DFT results

rhombohedral RbLaS2 in R-3m, No. 166 (-1.2% biaxial strain in the (10-10) plane) was studied in DFT-PBEsol, where its lowest zone-center optical phonon frequency (negative if imaginary) equals 71.95 cm-1, its relative permittivity ε_r (electronic contribution, averaged over directions) equals 4.870 and its directionally averaged long-wavelength refractive index equals 2.207.

Within DFT-PBEsol, CdZnS2 in P3m1 (+2% biaxial strain in the (0001) plane, other dimensions held) is found to have a lowest zone-center optical phonon frequency (negative if imaginary) of 54.99 cm-1.